Within DFT-HSE06, Ag₇S₂BrCl₂ [Imm2] is found to have a calculated bandgap of 1.58 eV.
Within DFT-r2SCAN, YAgZnGa₂ [I4̄m2] is found to have a calculated bandgap of 0.00 eV.
Within DFT-r2SCAN, CrMnPd₆ [P4/mmm] is found to have a calculated bandgap of 0.00 eV.
Rb₃Sc₃ZrSe₈ [R3̄m] was studied in DFT-HSE06, where its calculated bandgap equals 1.85 eV.
Ba₃SrFe₂O₉ [P3̄m1] was studied in r2SCAN+U, where its calculated bandgap equals 0.53 eV.
C11H5AuCl2F5N [P-1] was studied in r2SCAN+rVV10, where its calculated bandgap equals 2.44 eV.
NaGdTiO₄ [Pbcm] was studied in DFT-HSE06, where its calculated bandgap equals 4.23 eV.
Within DFT-HSE06, LiNbO3-type LiUO₃ is found to have a calculated bandgap of 3.72 eV.
Within DFT-HSE06, CsK₂Au₃P₂ [R3̄m] is found to have a calculated bandgap of 1.66 eV.
Within r2SCAN+rVV10, Na₅SbS₄Br₂ [Amm2] is found to have a calculated bandgap of 2.62 eV.
C₁₈H₄CuF₁₀N₂O₄ [P1̄] was studied in DFT-HSE06, where its calculated bandgap equals 3.36 eV.
Within DFT-HSE06, CsPu2F6 [C2/m] is found to have a calculated bandgap of 0.25 eV.
Within DFT-HSE06, Ag2MnFe2(PO4)3 [C2/c] is found to have a calculated bandgap of 1.11 eV.
Within DFT-HSE06, SrFeOSe [Cmc2₁] is found to have a calculated bandgap of 2.73 eV.
CaSi₂O₅ [P1̄] was studied in GW (G0W0 from r2SCAN), where its calculated bandgap equals 8.32 eV.
NiPtCuSn [Pmmm] was studied in DFT-r2SCAN, where its calculated bandgap equals 0.00 eV.
AlSnF₅ [Immm] was studied in DFT-HSE06, where its calculated bandgap equals 4.95 eV.
Within DFT-HSE06, BaPu(AsO₄)₂ [C2/m] is found to have a calculated bandgap of 3.26 eV.
Within r2SCAN+rVV10, Na₂Ba₂BiSb [P6̄m2] is found to have a calculated bandgap of 0.53 eV.
Gd₃Mg₃TlIn₂ [P6̄2m] was studied in DFT-r2SCAN, where its calculated bandgap equals 0.00 eV.
Within DFT-HSE06, barium hexafluorophosphate [P1] is found to have a calculated bandgap of 10.04 eV.
CsLiPaTe₃ [P2₁/m] was studied in r2SCAN+rVV10, where its calculated bandgap equals 0.76 eV.
Within DFT-HSE06, LaI₂Br [Cmcm] is found to have a calculated bandgap of 3.19 eV.
Within DFT-HSE06, Sc₆C₂I₁₁ [P1̄] is found to have a calculated bandgap of 1.27 eV.